DFT results

compound & case & method & calculated smallest direct gap [eV] \\
\hline
InS & sheet, two layers, turned 180°, S over a hollow & HSE06 hybrid DFT & 2.271 \\